DFT results

According to r2SCAN+rVV10, a surface Pt atom (bonded to 9 Pt, and to C and W of the adsorbate; 0.2 Å above the adsorbate-free surface's top heavy atom) beside the adsorbed product of the step W(CO)5* → W(CO)4* + CO* (earlier: W(CO)6 dissociates at its bond to CO) on pristine platinum (111) substrate (θ = 0.94 nm⁻²) (remark: the program warned about the relaxation's electronic state; the product may have lower forms) has a minimum bond distance r_min(Pt–Pt) of 2.79 Å, a longest Pt–Pt bond length of 2.93 Å, a Pt–C bond length to the adsorbate of 2.09 Å and a Pt–W bond length to the adsorbate of 3.38 Å.